According to r²SCAN, ordered Al₀.₃In₀.₅Ga₀.₂As₀.₄Sb₀.₆ in Pm has a formation energy referenced to the Cm phases of In₄GaAs₂Sb₃ and Al₄GaAs₂Sb₃ of 5.689 meV atom⁻¹.